Simulation summary

amorphous La2Si2O7, one H2 molecule by r2SCAN+rVV10 (remark: not checked against measurements; a learned potential made the glass) -> insertion energy at the most favorable site (from the gas phase, negative when bound, median across 5 cells) -0.09 eV, ZPE-corrected solution energy at the most stable site (relative to the free gas, negative if bound, median of 5 cells) 0.03 eV
amorphous Hf2Si2O5N2, one H2O molecule by r2SCAN on r2SCAN+rVV10 geometries (remark: not checked against measurements; a learned potential made the glass; for the intact gas, which may also react with the glass) -> insertion energy at the most favorable site (from the gas phase, negative when bound, median across 5 cells) -1.07 eV
vitreous Sc2O3, one H2 molecule by r2SCAN+rVV10 (remark: not checked against measurements; a learned potential made the glass; for the intact gas, which may also react with the glass) -> insertion energy at the most favorable site (from the gas phase, negative when bound, median across 5 cells) 0.41 eV, ZPE-corrected solution energy at the most stable site (relative to the free gas, negative if bound, median of 5 cells) 0.59 eV
amorphous MgSiO3, one H2O molecule by r2SCAN on r2SCAN+rVV10 geometries (remark: not checked against measurements; a learned potential made the glass; for the intact gas, which may also react with the glass) -> insertion energy at the most favorable site (from the gas phase, negative when bound, median across 5 cells) -1.23 eV
Si52N56H16 supercell representing Si-rich amorphous SiN:H with 13 at% H, one Ar atom by r2SCAN+rVV10 (remark: not checked against measurements; the glass is a bond-switching model) -> insertion energy at the most favorable site (from the gas phase, negative when bound, median across 5 cells) -0.03 eV, ZPE-corrected solution energy at the most stable site (relative to the free gas, negative if bound, median of 5 cells) -0.01 eV
vitreous GeS2, one Ne atom by r2SCAN on r2SCAN+rVV10 geometries (remark: not checked against measurements; a learned potential made the glass; in some cells a lower site may be missing) -> insertion energy at the most favorable site (from the gas phase, negative when bound, median across 5 cells) -0.04 eV
amorphous TiSi2O6, one He atom by r2SCAN+rVV10 (remark: not checked against measurements; a learned potential made the glass; in some cells counted from a lower form of the glass) -> insertion energy at the most favorable site (from the gas phase, negative when bound, median across 5 cells) -0.04 eV, ZPE-corrected solution energy at the most stable site (relative to the free gas, negative if bound, median of 5 cells) -0.03 eV
glassy SiO_x at x = 1.5 (Si44O66 structural model), one NH3 molecule by r2SCAN+rVV10 (remark: not checked against measurements; the glass is a bond-switching model) -> insertion energy at the most favorable site (from the gas phase, negative when bound, median across 5 cells) -0.69 eV, ZPE-corrected solution energy at the most stable site (relative to the free gas, negative if bound, median of 5 cells) -0.56 eV
vitreous In2O3, one H2O molecule by r2SCAN+rVV10 (remark: not checked against measurements; a learned potential made the glass; for the intact gas, which may also react with the glass; in some cells the energy may include a settling of the glass, or a lower site may be missing) -> insertion energy at the most favorable site (from the gas phase, negative when bound, median across 5 cells) -0.16 eV, ZPE-corrected solution energy at the most stable site (relative to the free gas, negative if bound, median of 5 cells) -0.09 eV